H interstitial in the interfacial region of Al<sub>2</sub>O<sub>3</sub> on In-terminated (001) InAs, 2.0 Å into the InAs from interface 2, the lower cation-terminated (001) face of InAs against Al2O3, bonded to 1 As at charge +1, bonded to 1 In at charge -1 | HISS (remark: one site in one model; one charge is only metastable; includes a wider rearrangement of the stack; not converged with the cell's size; the same calculation in HSE06 missed its lab check) | thermodynamic charge transition level ε(+1/0) referenced to the InAs valence band maximum 1.82 eV | thermodynamic charge transition level ε(+1/-1) referenced to the InAs valence band maximum 1.17 eV
In vacancy in the interface region of HfO<sub>2</sub> on In-terminated InAs(001), 3.5 Å into the InAs from interface 2, the lower cation-terminated (001) face of InAs against HfO2, at a site bonded to 4 As | HISS (remark: one site in one model; one charge is only metastable; a nearby site is lower; a lower state of another sort isn't counted; not converged with the cell's size; the same calculation in HSE06 missed its lab check) | thermodynamic charge transition level ε(-1/-3) referenced to the InAs valence band maximum 0.89 eV